Simulation summary

Q: What does LDA give for Mo(Mn) in TaMnCo2 (Fm-3m) (substituted fraction x = 1/8)?
A: The near-Fermi-level density of states (DOS, window half-width ≈ 0.4 eV) is 1.104 states/eV per atom, the spin polarization ratio near the Fermi energy is -9.53 %, the total spin moment ms of the cell is 42.86 μ_B and the maximum atom-resolved spin moment is 3.244 μ_B.

Q: What does r2SCAN+rVV10 give for a (11-20)-oriented surface of LiVSe2 (R3m) (16.8 Å thick)?
A: The conduction band minimum below the vacuum level is 4.36 eV.

Q: What does r²SCAN give for a (101)-oriented surface of RuPt5 (P4/mmm) (8.0 Å thick)?
A: The surface energy per unit area is 2.14 J/m^2.

Task: estimate the MACE-MPA-0 (machine-learned potential) result for HfZrMn3Ge4 (Fmm2).
Answer: Voigt–Reuss–Hill shear modulus 74.57 GPa, modulus of elasticity (Hill average) 184.8 GPa, maximum zone-centre vibrational frequency of the computational cell 260.4 cm^-1, ΔE_mix vs. Fmmm Hf2Mn3Ge4 and Fmmm Zr2Mn3Ge4 2.786 meV atom⁻¹, Poisson's ratio νH in the Hill approximation 0.239 and longitudinal acoustic velocity (polycrystalline average) 5.042 km/s

Q: What does r2SCAN+SOC give for Nb4AlC3 MAX phase?
A: The near-Fermi-level density of states (DOS, window half-width ≈ 0.4 eV) is 0.308 states/eV per atom.

Q: What does vdW-DF3-opt2 give for a (100)-oriented surface of CaPt2Ga2 (P4/nmm) (6.1 Å thick)?
A: The near-Fermi-level density of states (DOS, window half-width ≈ 0.2 eV) is 0.308 states/eV per atom.

Q: What does MS1 give for a (010)-oriented surface of MgCd3S3Se (Cm) (10.3 Å thick)?
A: The calculated band gap Eg is 2.30 eV.

Task: estimate the LDA result for a (111) film of CoPt3 (about 11 Å thick, with Ti for the outermost Co).
Answer: net magnetization 0.39 μB/atom

Q: What does r²SCAN give for Si(B) in AlB3N4 (P-43m) (substituted fraction x = 1/12)?
A: The lattice parameter a is 3.861 angstrom, the average distance from the dopant site to its 4 nearest neighbors is 1.749 angstrom and the relative change in volume per atom is 2.972 %.

Q: What does r²SCAN give for As(N) (next to 4 Sc and 2 Y) in Y2Sc3InN6 (P2/m) (substituted fraction x = 1/12)?
A: The substitution energy is 3.47 eV.

Q: What does r²SCAN give for Mg(Mo) in MoAl5 (R-3c) (substituted fraction x = 1/8)?
A: The lattice parameter a is 4.916 angstrom, the c-axis length is 26.41 angstrom, the average distance from the dopant site to its 12 nearest neighbors is 2.846 angstrom and the relative change in volume per atom is 1.292 %.

Task: estimate the rVV10 result for a 2D sheet of Hf2Sn2PtSe10 (Cm) (1 layer thick).
Answer: conduction band minimum below the vacuum level 5.09 eV

Task: estimate the HSE06 result for Hf(Y) in YRhAu2 (P4/mmm) (substituted fraction x = 1/8).
Answer: near-Fermi-level density of states (DOS, window half-width ≈ 0.4 eV) 0.188 states/eV per atom

Q: What does PET-OMAD-S (machine-learned potential) give for Al2PSb (Pmn21)?
A: The average volume per atom is 24.3 Å3/atom.

Q: What does r2SCAN+SOC give for a (11-20)-oriented surface of MAX-phase Hf2AlC (8.1 Å thick)?
A: The near-Fermi-level density of states (DOS, window half-width ≈ 0.2 eV) is 0.638 states/eV per atom.

Task: estimate the PBEsol+DMFT result for Ta3MnIr4 (Cmmm).
Answer: highest long-lived on-site d-electron moment in the paramagnetic (PM) phase 1.714 μ_B, max. instantaneous d moment 2.547 μ_B and quasiparticle mass enhancement 2.529

Q: What does r²SCAN give for a (11-20)-oriented surface of ordered In0.5Ga0.5As (R-3m) (5.8 Å thick)?
A: The electron work function is 4.39 eV.

Q: What does N12 give for Ni(Pd) (8-fold site) in Mg3Pd4Al2 (P-3m1) (substituted fraction x = 1/16)?
A: The near-Fermi-level density of states (DOS, window half-width ≈ 0.4 eV) is 0.384 states/eV per atom.

Task: estimate the r²SCAN result for the (010) surface of Mo2Si3Ge (Amm2) (4.6 Å film).
Answer: average nearest-neighbor distance 2.515 angstrom, film thickness (nucleus to nucleus) 2.782 angstrom and shortest interatomic contact 2.484 angstrom

Q: What does mTASK give for Se(Si) in 1T-SiTe2 (with 25% selenium)?
A: The near-Fermi-level density of states (DOS, window half-width ≈ 0.4 eV) is 0.208 states/eV per atom.

Q: What does rev-vdW-DF2 give for the (110) surface of Ag3In2Sn2 (C2/m) (9.0 Å film)?
A: The electron work function is 4.38 eV.

Q: What does r²SCAN give for Sn(Mg) in double perovskite MgLa2GeO6 (substituted fraction x = 1/4)?
A: The calculated maximum gap around the Fermi energy is 2.676 eV and the calculated highest occupied to lowest unoccupied eigenvalue gap is 1.905 eV.

Task: estimate the MACE-MPA-0 (machine-learned potential) result for Zr2PtNiGe4 (Pm) (remark: doubtful: it relaxed to a cell whose proportions differ from the given one's by over 8%).
Answer: average volume per atom 18.0 Å3/atom

Task: estimate the r²SCAN result for a (10-10)-oriented surface of Y3NiCu2Al3 (P-62m) (18.0 Å thick).
Answer: near-Fermi-level density of states (DOS, window half-width ≈ 0.2 eV) 0.771 states/eV per atom